Computed values

- hydroxylated (101) face of α-cristobalite SiO2 with 4.9 OH nm⁻² present as single silanols, band of the O-H stretch of weakly hydrogen-bonded OH bonded to Si (the lower in wavenumber of 2 such; one mode per cell) at the reacting site before the step Zr-O-H* + HfCl4 → Zr-O-HfCl3* + HCl (earlier: ZrCl4 binds at O-H and loses Cl as HCl, then H2O replaces the grafted group's Cl with OH, releasing HCl (three times)), 1.6 nm² cell: r2SCAN+rVV10 (remark: such values missed their lab check in r2SCAN+rVV10; rough for a hydrogen-bonded group) Morse-corrected vibrational frequency 3490 cm^-1